First-principles data

An O atom (neighbours Ga at 1.84 Å (which has 3 O), Zn at 1.88 Å (4 O), In at 2.15 Å (6 O), In at 2.61 Å (7 O); 2.95 Å from the defect) at an O vacancy (charge +1; the missing O was bonded to 1 In, 2 Ga and 1 Zn; nearest metals Ga at 1.8 Å, Ga at 1.9 Å, In at 2.7 Å, Zn at 2.9 Å and Zn at 3.7 Å) in low-density a-InGaZnO$_4$ model with ρ = 5.24 g·cm⁻³ was studied in r²SCAN (remark: a learned potential made the glass; this form is never the stable one in HSE06), where its integrated s spin density within the atom's PAW sphere equals 0.005 electrons and its p-orbital spin population in the atom's PAW sphere equals 0.056 electrons.